Simulation summary

Crystal & System & Functional & Remark & Result \\
\hline
clean Pt(111) & reaction Hf(NMe2)4 → C8H23HfN4* + H* (by C-H scission; Hf(NMe2)4 = tetrakis(dimethylamido)hafnium) at a full inhibitor layer of aniline (bound by aniline → aniline*; 1.8 per nm²), less one molecule per cell,, 1.67 nm² cell & r2SCAN+rVV10 & - & Bader atomic charge of the C atom taking part in the reaction, at the transition state 0.58 e; Bader atomic charge of the H atom taking part in the reaction, at the transition state -0.02 e \\
clean Mo(110) & reaction triazole → C2H2N3* + H* (by C-H scission; triazole = 1,2,4-triazole), 1.12 nm² cell & r2SCAN+rVV10 & - & Bader atomic charge of the C atom taking part in the reaction, at the transition state 0.39 e; Bader atomic charge of the H atom taking part in the reaction, at the transition state -0.10 e \\
H-covered diamond(001)-2×1 & reaction H(g) + H* → H2(g) (abstraction by a radical) at a surface C atom, 1.01 nm² cell & r2SCAN+rVV10 & - & Bader atomic charge Q(C) of the reacting atom in the transition-state structure -0.09 e \\
otherwise hydrogen-terminated 4H-SiC(000-1) surface with steps one bilayer high & reaction AlCl3(g) → AlCl2* + Cl* (dissociative adsorption; AlCl2 goes to the Si atom and Cl to the C atom) at an atom of a step's edge and a top atom bonded to it (bare Si and bare C), 2.62 nm² cell & r2SCAN+rVV10 & - & Bader atomic charge Q(C) of the reacting atom in the transition-state structure -2.06 e; Bader atomic charge Q(Si) of the reacting atom in the transition-state structure 1.68 e; Bader atomic charge Q(Al) of the reacting atom in the transition-state structure 2.35 e; Bader atomic charge Q(Cl) of the reacting atom in the transition-state structure -0.76 e \\
clean Ru(0001) & reaction CoCp2 → C10H9Co* + H* (by C-H scission; CoCp2 = bis(cyclopentadienyl)cobalt), 1.01 nm² cell & r2SCAN+rVV10 & - & Bader atomic charge of the C atom taking part in the reaction, at the transition state -0.30 e; Bader atomic charge of the H atom taking part in the reaction, at the transition state -0.01 e \\
clean W(110) & reaction Ta(NtBu)(NMe2)3 → C10H26N4Ta* + H* (by C-H scission; Ta(NtBu)(NMe2)3 = (tert-butylimido)tris(dimethylamido)tantalum), 1.13 nm² cell & r2SCAN+rVV10 & - & Bader atomic charge of the C atom taking part in the reaction, at the transition state 0.11 e; Bader atomic charge of the H atom taking part in the reaction, at the transition state -0.08 e \\
clean Cu(111) & reaction HfCp(NMe2)3 → C11H22HfN3* + H* (by C-H scission; HfCp(NMe2)3 = (cyclopentadienyl)tris(dimethylamido)hafnium) at a full inhibitor layer of pyridine (bound by pyridine → C5H4N* + ½ H2; 4.7 per nm²), less one molecule per cell,, 1.48 nm² cell & r2SCAN+rVV10 & - & Bader atomic charge of the C atom taking part in the reaction, at the transition state 0.48 e; Bader atomic charge of the H atom taking part in the reaction, at the transition state -0.25 e \\
hydroxylated α-cristobalite SiO2(101) (single silanols, 4.9 OH/nm²) & reaction O-AlMe2* + NH2 → O-AlMe(CH2)* + NH3 (hydrogen abstraction by a radical; following O-H* + AlMe3 → O-AlMe2* + CH4; the grafted Al is bonded to one O and one OH of the surface), 1.63 nm² cell & r2SCAN+rVV10 & charges from the smooth valence density & effective Bader charge at the TS geometry of the C atom taking part in the reaction -0.74 e; effective Bader charge at the TS geometry of the H atom taking part in the reaction 0.22 e; effective Bader charge at the TS geometry of the N atom taking part in the reaction -1.05 e \\
bare Co(0001) & reaction Hf(NMe2)4 → C8H23HfN4* + H* (by C-H scission; Hf(NMe2)4 = tetrakis(dimethylamido)hafnium) at a full inhibitor layer of aniline (bound by aniline → C6H6N* + ½ H2; 2.0 per nm²), 1.47 nm² cell & r2SCAN+rVV10 & an unconfirmed saddle; the inhibitors move aside, over an unknown barrier & Bader atomic charge of the C atom taking part in the reaction, at the transition state 0.53 e; Bader atomic charge of the H atom taking part in the reaction, at the transition state -0.22 e \\
pristine (100) surface of TiN & reaction Hf(NMe2)4 → C8H23HfN4* + H* (by C-H scission, on the surface's metal atoms; Hf(NMe2)4 = tetrakis(dimethylamido)hafnium) at a full inhibitor layer of pyridine (bound by pyridine → C5H4N* + ½ H2; 4.5 per nm²), less one molecule per cell,, 1.78 nm² cell & r2SCAN+rVV10 & - & Bader atomic charge of the C atom taking part in the reaction, at the transition state 0.15 e; Bader atomic charge of the H atom taking part in the reaction, at the transition state -0.27 e \\
amorphous Si3N4, surface groups: 4.3 NH2/nm² + 4.3 NH/nm² & reaction [C5H8O2]H* + RuO4 → [C5H8O2]ORuO2(OH)* at a full inhibitor layer of pivalic acid (bound by tBuCOOH + NH2* → C5H9O2* + NH3; 3.4 per nm²), less one molecule per cell,, 1.16 nm² cell & r2SCAN+rVV10 & an unconfirmed saddle; one patch of a glass that a learned potential made; the slab has a lower form & Bader atomic charge of the C atom taking part in the reaction, at the transition state -0.10 e; Bader atomic charge of the H atom taking part in the reaction, at the transition state 0.42 e \\